First-principles data

Crystal, Space group, System, measured, Theory, Remark, Result
α-quartz SiO₂, "P3₂21, trigonal", "interstitial Na (Naᵢ), charge +1, atom: O with 2 Si at 1.63 to 1.64 Å and 1 Na at 2.17 Å, 2.2 Å from the defect", -, HSE06 ΔSCF on r2SCAN geometries, such values missed their lab check, core-level O 1s binding-energy shift (relative to the perfect crystal) 1.30 eV
gas-phase reaction Zr(CH3O)(MeCp)2(CH3) → Zr(HCHO)(MeCp)2 + CH4, -, -, -, rev-vdW-DF2//PBE0-D3(BJ), the same calculation in ωB97M-V missed its lab check on main-group barriers, activation enthalpy at 298 K (one step) 115.3 kJ/mol
gas-phase reaction RuH2(CO)4 → RuH(CO)4 + H, -, -, -, PBE0-D3(BJ), not checked against measurements, bond dissociation enthalpy at 298 K 290.2 kJ/mol; reaction entropy at 298 K and 1 bar 125 J/(mol K)
the gas-phase reaction Ga(OiPr) → Ga(OH) + propene, -, -, -, transition-state theory on CCSD(T)//PBE0-D3(BJ), not checked against measurements, log10 of the high-pressure rate constant in s⁻¹ (200 °C) -16.0; log10 of the high-pressure rate constant in s⁻¹ (300 °C) -10.7; log10 of the high-pressure rate constant in s⁻¹ (400 °C) -7.0
fluorite-type ScH₂, "Fm3̄m, cubic", -, "formation enthalpy -200 kJ/mol, or -0.691 eV/atom", RPBE//rev-vdW-DF2, not checked against measurements, energy of formation -0.58 eV/atom
α-Si₃N₄, -, "Zr on the Si site (ZrSi), Wyckoff position 6c, coordinated by 4 N at an average distance of 1.74 Å", -, G0W0 from r2SCAN + r2SCAN relaxation energies, less sure for a partly filled d or f shell; an unsure finite-size correction; the carriers may be the host's own; a charge may not be stable; the host's gap may be too narrow; not converged with the cell's size; not checked against measurements, transition level above valence band (-1/-3) 5.97 eV
ZnGaInO₄, "P2/m, monoclinic", "Zn–N defect pair (ZnGa–NO), Ga and Zn ordered in rows, charge +1, spin 1/2, on the O site with 2 Ga and 2 Zn at a mean 1.99 Å, about Cs symmetry, nucleus: O with 1 N at 1.35 Å and 1 In at 2.14 Å, 1.35 Å from the atom with the most spin", -, r2SCAN on HSE06 geometries, this charge is never the stable one; in a test radical the isotropic part was over 25% off the all-electron value, isotropic ¹⁷O hyperfine coupling a -48.1 MHz; axial ¹⁷O hyperfine coupling b (A∥ = a + 2b) -55.3 MHz
the gas-phase dissociative electron attachment e⁻ + CoH → Co⁻ + H, -, -, -, PBE0-D3(BJ)//ωB97X-D3(BJ), not checked against measurements; the double hybrid and the other functionals disagree, thermochemical threshold energy at 0 K 1.63 eV
2H-WS₂ (space group P63/mmc) with Nb replacing 2% of the W atoms (3.7×10²⁰ cm⁻³), -, "layered bulk, neutral dopants in a periodic supercell, undoped r2SCAN+rVV10 lattice parameters, without SOC", -, LAK on r2SCAN+rVV10 geometries, the same calculation in HSE06 missed its lab check, optical effective mass of the holes 0.703 m_e; unscreened plasma energy 0.850 eV
reaction Al(CH3)3* → Al(CH3)2* + CH3* on Al/Ni-terminated NiAl(110) precovered with 0.6 iPr-amd per nm², -, "1.64 nm² cell, iPr-amd: N,N'-diisopropylacetamidinate", -, harmonic transition-state theory on r2SCAN+rVV10//rev-vdW-DF2, "the same calculation in rev-vdW-DF2 missed its lab check on clean surfaces' barriers; may be too fast, as any rise to the separated fragments isn't counted", "log10 of the forward rate constant in s⁻¹ (200 °C) 12.2; log10 of the forward rate constant in s⁻¹ (300 °C) 12.3; log10 of the forward rate constant in s⁻¹ (400 °C) 12.4; log10 of the reaction probability per collision from the gas (300 °C, if the layer doesn't block it) 0.0"
a single Ir adatom at an A step (with a square microfacet) of Ru(0001), -, -, -, transition-state theory on r2SCAN+rVV10 with PBEsol's prefactor, "this method missed its lab check on barriers; the slab's magnetism may be an artefact; the prefactor is assumed, and may be tenfold off", rate per path of descending the step by exchange (25 °C) 13000 s⁻¹; rate per path of descending the step by exchange (100 °C) 630000 s⁻¹; rate per path of descending the step by exchange (250 °C) 5.1e+07 s⁻¹; rate per path of descending the step by exchange (400 °C) 5.8e+08 s⁻¹
beta-Ga₂O₃, "C2/m, monoclinic", "diffusion of Ga-site Sn via Ga vacancies, path: the lowest for long-range travel along one line, charge -2", -, hybrid DFT (HSE06), depends on the cell's size; not checked against measurements, lowest principal value of the saddle's elastic dipole less the ground state's orientation average (positive if it expands the crystal) -4.0 eV; middle principal value of the saddle's elastic dipole less the ground state's orientation average (positive if it expands the crystal) 4.5 eV; highest principal value of the saddle's elastic dipole less the ground state's orientation average (positive if it expands the crystal) 15.2 eV